Crystal  Symmetry  Method  Formation energy [eV per atom]
TlCuO  C2/m, no. 12  r2SCAN+rVV10  -0.53